First-principles data

zinc selenide, (Cl<sub>Se</sub> + V<sub>Zn</sub>) complex, charge -1, atom: Cl with 3 Zn at 2.47 to 2.48 Å, part of the defect / r2SCAN ΔSCF (remark: such values missed their lab check, which had only other elements) / Cl 2p core-level shift with respect to Cl_Se in the +1 charge state: -0.79 eV / initial-state Cl 2p binding-energy shift with respect to the Cl_Se defect with charge +1: -0.92 eV / final-state component of the Cl 2p CLS (vs. Cl_Se with q = +1): 0.13 eV